Computed values

| Crystal | System | Theory | Remark | Lower limit of log10 of the uptake rate on Cl-terminated Si over that on SiO2 (400 °C) | Lower limit of log10 of the uptake rate on Cl-terminated Si over that on SiO2 (500 °C) | Lower limit of log10 of the uptake rate on Cl-terminated Si over that on SiO2 (600 °C) | Upper limit of log10 of the uptake rate on Cl-terminated Si over that on SiO2 (400 °C) | Upper limit of log10 of the uptake rate on Cl-terminated Si over that on SiO2 (500 °C) | Upper limit of log10 of the uptake rate on Cl-terminated Si over that on SiO2 (600 °C) |
|---|---|---|---|---|---|---|---|---|---|
| Si(100)-(2×1):Cl with one Cl per dimer atom versus amorphous SiO₂ with 4.1 OH nm⁻² | initial uptake of SiHCl3 with no inhibitor, partial pressure of the precursor: 10 Pa | transition-state theory on HSE06-D3(BJ)//r2SCAN+rVV10 (no better than guessing on published processes) | r2SCAN+rVV10 missed its lab check on sticking probabilities; first steps on ideal surfaces, not a film's selectivity; one patch of a glass that a learned potential made; the limits are for a further step that takes 1 s or no time; the slab has a lower form; this approach missed its lab check on selectivity; uptake on Cl-terminated Si may be too high | -23.1 | -21.6 | -20.5 | -9.6 | -8.1 | -7.0 |